DFT results

- B6 Cr3 Mo2 W1 (C2), on the lattice of Ta3Mo2WB6: DFT (r2SCAN) density of states within about 0.4 eV of the Fermi level 0.679 states/eV per atom
- Li1 Na7 O4 (Imm2): hybrid DFT (HSE06) formation energy -1.21 eV/atom
- S4 Se2 Zr3 (Cm): vdW-DF-cx (remark: doubtful: it includes the strain energy of another functional's geometry) formation energy -1.59 eV/atom
- Ga1 In4 N1 Sb4 (R3m): PET-MAD-S 1.6 (machine-learned potential) volume 29.6 Å³/atom